DFT results

Compound; Case; Method; Remark; Minimum E_seg with respect to an equivalent bulk RuAl site (negative if bound) [eV]
Mg substituting for Ru at the Σ3 (111)[1-10] symmetric tilt grain boundary in CsCl-type RuAl; 1.62 solute atoms per nm²; RPBE; not checked against measurements; -0.12